First-principles data

- InSnCl$_3$ in R$\bar{3}$: r2SCAN+rVV10 magnetic moment 0.00 μB per atom
- LiAlSi in P4/nmm: r²SCAN magnetic moment 0.00 μB per atom
- NaIn$_3$Bi in P4mm: r2SCAN+rVV10 magnetic moment 0.00 μB per atom
- SrPtHg8 in P4/mmm: r²SCAN magnetic moment 0.00 μB per atom
- V$_2$IrB$_2$ in P4/mbm: GGA-PBEsol magnetic moment 0.00 μB per atom
- MgAs$_2$O$_4$ in P4$_2$/mbc: r²SCAN magnetic moment 0.00 μB per atom
- Ti6PdAl in Pm-3: r2SCAN+rVV10 (remark: the magnetic order is undecided) magnetic moment 0.30 μB per atom
- KNaSe in P4/nmm: r2SCAN+rVV10 magnetic moment 0.00 μB per atom